{"formula": "lutetium orthovanadate", "sg": "C2/c", "case": "vanadium-site Ga (Ga_V), substitution level 1/4", "xc": "r2SCAN0", "computed ε(lowest unoccupied) − ε(highest occupied) [eV]": 3.152, "net spin magnetisation per cell [μB]": 2, "maximum spin magnetic moment on a single atom [μB]": 0.799}
{"formula": "stannite Cu₂HgSiTe₄", "case": "Hg-site Mo (Mo_Hg), substitution level 1/4", "xc": "DFT-HSE06", "remark": "doubtful: the moment doesn't fit the electron count, so bands are partly filled on this k-mesh", "computed ε(lowest unoccupied) − ε(highest occupied) [eV]": 0.000, "net spin magnetisation per cell [μB]": 2.25, "maximum spin magnetic moment on a single atom [μB]": 2.020}
{"formula": "zinc-blende mercury sulfide", "xc": "TM", "computed ε(lowest unoccupied) − ε(highest occupied) [eV]": 0.000}
{"formula": "Ca1 Sb7 Te6", "sg": "Cm", "case": "dopant pair: middle", "xc": "DFT-PBEsol", "computed ε(lowest unoccupied) − ε(highest occupied) [eV]": 0.000}
{"formula": "Na2 O6 Si1 Te1", "sg": "R3", "case": "neutral antisite Si on the Te sublattice (Si_Te), 40-atom simulation cell", "xc": "DFT-PBEsol", "computed ε(lowest unoccupied) − ε(highest occupied) [eV]": 0.657}
{"formula": "Ba3Tm2O5Cl2", "sg": "I4/mmm", "xc": "r2SCANh", "computed ε(lowest unoccupied) − ε(highest occupied) [eV]": 4.182, "maximum spin magnetic moment on a single atom [μB]": 1.960}
{"formula": "Al7 As4 P3", "sg": "P1", "case": "neutral Al vacancy defect (Vac_Al) (site 6 of 7), 28-atom simulation cell", "xc": "DD-RSH-CAM", "computed ε(lowest unoccupied) − ε(highest occupied) [eV]": 0.000, "net spin magnetisation per cell [μB]": 1, "maximum spin magnetic moment on a single atom [μB]": 0.313}
{"formula": "ZrPdSi", "sg": "Pnma", "case": "As substituting for Si, 1 in 8", "xc": "DFT-HSE06", "computed ε(lowest unoccupied) − ε(highest occupied) [eV]": 0.000}
{"formula": "Nb5 P8 Ta3", "sg": "Amm2", "case": "Nb-site Mo (Mo_Nb) (site 3 of 4), substitution level 1/10", "xc": "DFT-HSE06", "computed ε(lowest unoccupied) − ε(highest occupied) [eV]": 0.000}
{"formula": "La2 N2 Pt1", "sg": "I4/mmm", "case": "N-site As (As_N), substitution level 1/10", "xc": "DFT-HSE06", "computed ε(lowest unoccupied) − ε(highest occupied) [eV]": 0.000}
{"formula": "As2 Ba1 In2", "sg": "P2/m", "case": "As-site S (S_As) (site 2 of 4), substitution level 1/16", "xc": "DFT-PBEsol", "computed ε(lowest unoccupied) − ε(highest occupied) [eV]": 0.000}
{"formula": "Cd3 Hg1 Se2 Te2", "sg": "Cmm2", "case": "Se-site Bi (Bi_Se), substitution level 1/8", "xc": "DFT (LDA)", "computed ε(lowest unoccupied) − ε(highest occupied) [eV]": 0.000}